Compound	System	Method	Remark	Result
Cl_O in a-InGaZnO$_{4}$	at an O site originally bonded to In at 2.06 Å, Zn at 2.16 Å, In at 2.21 Å, In at 2.24 Å	DD-PBE0	a learned potential made the glass; not checked against measurements; one site in one model; includes a lasting rearrangement of the glass	Fermi level, counted upwards from the conduction band minimum, at which the ion takes two electrons and parts into a neutral O vacancy and a distant ion (charge +1) -0.15 eV
Mg grain-boundary diffusion in the Σ = 11 (113)[1-10] symmetric tilt GB of FCC Rh	-	DFT (PBEsol)	the same calculation in r2SCAN missed its lab check	activation enthalpy of diffusion in the [1-10] direction, including any defect formation enthalpy 2.66 eV; activation enthalpy of diffusion in the [33-2] direction, including any defect formation enthalpy 3.53 eV; activation energy in the easiest direction minus the bulk value -1.26 eV; ΔQ + E$_{seg}$ for the direction of lowest activation energy, with ΔQ = Q$_{gb}$ − Q$_{bulk}$ -1.49 eV
amorphous Ga-Zn oxide (Ga:Zn = 2:1)	O atom (bonded to 3 Ga at 1.82 to 2.19 Å), defect-free, quenched sample 4	r2SCAN meta-GGA	such values missed their lab check; a learned potential made the glass	nuclear quadrupole coupling constant C_Q of ¹⁷O 5.60 MHz; quadrupolar asymmetry 0.27
amorphous ternary oxide containing gallium and zinc in a mole ratio of 5 to 1	O atom (neighbours Ga at 1.80 Å (which has 4 O), Ga at 1.83 Å (4 O); 2.47 Å from the defect) at interstitial H (charge -1; as H on metal; nearest metals Ga at 1.6 Å, Ga at 1.6 Å, Ga at 2.9 Å, Ga at 3.0 Å and Ga at 3.3 Å)	LAK ΔSCF on r2SCAN geometries	not checked against measurements; a learned potential made the glass; usually not the lowest form at this charge; without the cell's charged background, about 0.2 eV higher per unit of positive charge	ΔBE(O 1s) relative to the O mean in the defect-free film -1.40 eV